monoclinic SrYO (space group #12), (0 0 1) slab, film thickness 7.8 Å; r2SCAN+D3(BJ)-ATM; specific surface energy 0.72 J/m^2
coesite (SiO2) (space group C2/c), Ir substituting for Si (site 2 of 2), 1 in 8; HSE; ΔE$_{sub}$ 10.12 eV
orthorhombic U$_{2}$PdS$_{4}$ (space group #43), substitutional Cu impurity at the Pd site (CuPd), substituted fraction x = 1/4; GGA-PBEsol; unit-cell edge length a 10.39 angstrom; lattice parameter b 13.01 angstrom; c-axis lattice parameter 8.054 angstrom; mean dopant-site bond length (CN = 4) 2.328 angstrom; relative change in mean atomic volume 0.043 %
hexagonal Mo$_{2}$Ga$_{2}$C (space group #194), substitutional Zn impurity at the Mo site (ZnMo), substituted fraction x = 1/16; r²SCAN; density of electronic states g(E) within roughly 0.4 eV on either side of the Fermi level 0.358 states/eV per atom